Computed values

Compound	Symmetry	Theory	Remark	Net moment [μB/atom]
BiLaRh	F-43m	r2SCAN meta-GGA	the magnetic order is undecided	0.12